{"formula": "PbZnSiS4", "sg": "#160", "xc": "PBE+D3(BJ)", "V/N [A^3/atom]": 22.2}
{"formula": "WTeMo2O12", "sg": "#107", "case": "under biaxial strain of +1% in the (001) plane", "xc": "DFT (PBE)", "unit-cell parameter a [Å]": 7.683, "c [Å]": 7.749, "density ρ [g/cm^3]": 5.049, "avg. NN distance r_NN [Å]": 1.875, "d_min(Te–first shell) [Å]": 1.935, "longest Te–neighbour distance in the first coordination sphere [Å]": 1.953}
{"formula": "ZrTiN2", "sg": "P4/mmm", "xc": "WC", "remark": "without LO-TO splitting", "highest phonon wavenumber at q = 0 (without LO–TO splitting) [cm-1]": 580}
{"formula": "Li3In", "sg": "#139", "xc": "DFT (PBE)", "E_form [eV atom⁻¹]": -0.25}
{"formula": "TiVMoN3", "sg": "#156", "case": "external pressure of 6 GPa", "xc": "DFT (PBEsol)", "V/N [A^3/atom]": 9.0}
{"formula": "BeAu4S6", "sg": "R-3m", "xc": "DFT (PBE)", "DOS within ~0.4 eV of E_F [states/eV per atom]": 0.322}
{"formula": "ZnSnO2", "sg": "#99", "xc": "PBE+D3(BJ)", "total (electronic + ionic) dielectric constant": 13.0}
{"formula": "GeC", "sg": "#194", "xc": "MACE-MPA-0+D3(BJ) (machine-learned potential)", "minimum optical phonon frequency ω_min at the Γ point (imaginary modes negative) [cm-1]": -76.40}